DFT results

[r2SCAN with HSE06 band edges] monoclinic digallium triselenide, Se antisite on the Ga site (Se_Ga), under growth conditions most conducive to the defect, on the 4a site at (0.03, 0.25, 0.5): formation energy at the VBM for charge state -3 = 5.96 eV
[r2SCAN+rVV10 with HSE06 band edges] HgMg3Te4 (#215), Ni substituting for Mg (Ni_Mg): FWHM at 300 K of the luminescence from hole capture by a centre of charge -1 = 0.26 eV